[r2SCAN] theta-Fe4Al13 (space group C2/m): d(log moment)/d(log volume) = 6.38, bulk modulus B = 127 GPa
[r2SCAN] Ca2Ge3Pd4Sn (space group #115) (remark: metallic, and in good metals electrons carry most of the heat): K/μ = 3.43, longitudinal acoustic velocity = 4.33 km/s, speed of sound (transverse waves) = 1.99 km/s, Debye velocity = 2.24 km/s, characteristic Debye temperature Θ = 247 K, amorphous limit of the lattice thermal conductivity = 0.64 W m⁻¹ K⁻¹
[r2SCAN] Mg2CuAu5 (space group Pbam): copper 3d density of states at the Fermi energy per eV per copper atom = 0.13, gold 5d density of states at the Fermi energy per eV per gold atom = 0.080
[r2SCAN] La2Pt3Al5 (space group Cmc21): per-atom electron population of the occupied Al(3p) states = 2.1, band center ε_3p − E_F of occupied Al states = -3.25 eV
[r2SCAN] Ga2Ir2Sc (space group #127): density of states at the Fermi energy including spin-orbit interaction = 0.41 per eV per atom
[r2SCAN] IrLaRh (space group #74), 193Ir Mössbauer parameters: Ir isomer shift δ (vs. Ir metal) = 1.30 mm/s
[r2SCAN] ordered Sr2Mg0.5Zn0.5 (space group #123): magnitude of the Zn quadrupole coupling constant = 1.31 MHz, frequency of the uppermost Zn NQR line = 0.393 MHz
[r2SCAN+rVV10 shifted to the HSE06 gap] C5H11CuN3O3 (space group #2): static refractive index n(0) = 1.65, ion-clamped dielectric constant = 2.73, index of refraction at 589 nm = 1.68, double refraction at long wavelengths = 0.268, birefringence at 589 nm = 0.297, Abbe value = 37
[r2SCAN] CHfInZr2 (space group #123): ħω_p = 3.33 eV, √⟨v_F²⟩ = 4.15 ×10⁵ m/s, resistivity–mean free path product (ρλ) = 18.6 ×10⁻¹⁶ Ω m², minimum plasma frequency = 3.20 eV, maximum plasma energy ħω_p = 3.39 eV, resistivity scaling figure of merit ρλ for the best axis = 18.4 ×10⁻¹⁶ Ω m²
[r2SCAN] Bi2MgInO6 (space group R3): per-atom electron population of the occupied Bi(6s) states = 1.6, band center ε_6s − E_VBM of occupied Bi states = -8.56 eV, per-atom electron population of the occupied Bi(6p) states = 1.3, band center ε_6p − E_VBM of occupied Bi states = -3.99 eV, per-atom electron population of the occupied In(5s) states = 0.5, band center ε_5s − E_VBM of occupied In states = -5.54 eV
[r2SCAN] GaMg3Y4 (space group #123): magnetization = 0.044 T, spin polarization at the Fermi level = 13 %
[r2SCAN+rVV10] MnTeSe4 (space group C2/m): rigidity modulus = 16.2 GPa, modulus of elasticity = 41.9 GPa, Poisson coefficient = 0.29, calculated density = 5.64 g/cm3, bulk modulus B = 29.5 GPa, universal anisotropy index A^U = 3.4
[r2SCAN with spin–orbit coupling] LaO8RbS2 (space group #13): valence-band spin splitting = 0.00 meV, spin-splitting parameter α of the valence band = 0.00 eV Å, conduction-electron spin splitting = 0.00 meV, spin-splitting strength α in the conduction band = 0.00 eV Å
[r2SCAN] CrN4Sr3 (space group #61): bulk modulus K = 72 GPa
[r2SCAN] Sr2Rh4IrSn3 (space group P-4m2): volume-normalized absorption cross section of a small nanosphere in water (400–700 nm) = 20 μm²/μm³, volume-normalized absorption cross section of a small nanosphere in water (700–1350 nm) = 5.5 μm²/μm³
[r2SCAN] Ta2V3W6 (space group #12): mean atoms-in-molecules (AIM) charge on Ta = 0.21 e, mean atoms-in-molecules (AIM) charge on V = 0.71 e, mean atoms-in-molecules (AIM) charge on W = -0.43 e